MnCaSSe [R3m]
functional: PBEsol
remark: not the ground state
V/N: 20.6 Å³/atom

Al3NiW [I4mm], at 7.5 gigapascals
functional: SevenNet-l3i5 (machine-learned potential)
V/N: 13.3 Å³/atom